Calculated properties

Calculations on an interstitial H₂ molecule in amorphous In-Ga-Zn oxide (In:Ga:Zn = 2:1:3) (sites beside voids, averaged) with DD-PBE0 (remark: a learned potential made the glass; not checked against measurements) yield a lowest single-hop barrier (charge 0, from H2 to one H on metal and a hydroxyl) of 0.51 eV and a lowest single-hop barrier (charge 0, H2 moves to another place) of 1.03 eV.
With HSE06 on r2SCAN geometries, we obtain for an O atom (bonded to 2 In and 1 Ga; to 3 In and 1 Ga without the defect; 2.29 Å from the defect) at an O vacancy (charge 0; the missing O was bonded to 1 In and 2 Ga; nearest metals Ga at 1.7 Å, Ga at 1.7 Å, In at 2.5 Å, In at 2.9 Å and Ga at 3.2 Å) in amorphous oxide of In and Ga in the atomic ratio 1:1 (remark: such values missed their lab check; a learned potential made the glass) a quadrupole coupling C_Q of ¹⁷O of 5.13 MHz.
With RPBE, we obtain for F at the Ir(111)/3C-SiC(111) coincidence interface with Si-terminated SiC (1 solute per 0.77 nm², 4:3 surface unit cell match, twist angle 30°, SiC strain 1.9% and 1.9%) (remark: not checked against measurements; an idealized interface, with no sites tried inside the SiC) a segregation energy from a substitutional site in bulk Ir (negative if bound) (most stable site) of -2.48 eV.
Calculations on the gas-phase reaction MoOF4 + Si(NH2)4 → MoO(NH2)F3 + SiF(NH2)3 (second reactant: a molecular model of an amino group; surface modeled: silicon nitride) with PBE0-D3(BJ)//ωB97X-D3(BJ) (remark: not checked against measurements) yield a reaction enthalpy at 298 K of -45.2 kJ/mol.
With DD-PBE0, we obtain for amorphous indium zinc oxide (In:Zn = 1:2 in atomic ratio) with interstitial chlorine (EF at the CBM, referenced to ½Cl₂) (remark: a learned potential made the glass; not checked against measurements) a standard deviation over sites of the formation energy (charge -1) of 0.26 eV.
With r2SCAN+rVV10 on rev-vdW-DF2 geometries, we obtain for an ordered monolayer of the phosphonic acid C12H27O3P (R-PO(OH)2 → RPO3* + H2, R = dodecyl) on pristine Co(0001) (packing density 4.76 molecules/nm², 1 per supercell) (remark: not checked against measurements; uncertain by about 0.2 μB) a change in the ferromagnetic slab's spin moment on coating of 0.9 μB per molecule.
With RPBE//PBE0-D3(BJ), we obtain for the gas-phase reaction OCHNCO → NHCO + CO (remark: not checked against measurements) a reaction enthalpy at 298 K of 10.3 kJ/mol.
With r2SCAN-D4//ωB97X-D3(BJ), we obtain for the gas-phase dissociative electron attachment e⁻ + Ti(NCO)(OMe)3 → Ti(NCO)(OMe)2⁻ + OCH3 (remark: not checked against measurements; a ground state's spin is unsure) a thermochemical threshold energy at 0 K of 3.57 eV.